Simulation summary

| Crystal | Symmetry | Theory | Result |
|---|---|---|---|
| Pd2CuZn3Al3 | P-62m | r²SCAN | states at the Fermi level per eV per atom of its element (Pd 4d) 0.19; states at the Fermi level per eV per atom of its element (Cu 3d) 0.048; states at the Fermi level per eV per atom of its element (Zn 3d) 0.009; states at the Fermi level per eV per atom of its element (Al 3p) 0.29 |
| scandium bismuthide (ScBi) | P6_3/mmc | r2SCAN+rVV10 | resistivity times mean free path along worst axis 66.0 ×10⁻¹⁶ Ω m² |